Computed values

Task: estimate the HSE06 on r2SCAN geometries result for a Zn atom (bonded to 3 O; to 4 O without the defect; 3.09 Å from the defect) at an O vacancy (charge +2; the missing O was bonded to 1 In, 1 Ga and 1 Zn; nearest metals In at 1.8 Å, Zn at 2.1 Å, Ga at 2.5 Å, Zn at 2.8 Å and Zn at 3.1 Å) in low-density non-crystalline InGaZnO4 (mass density 5.24 g/cm³) (remark: such values missed their lab check; a learned potential made the glass; includes a lasting rearrangement of the glass).
Answer: C_Q (e²qQ/h) of ⁶⁷Zn 48.3 MHz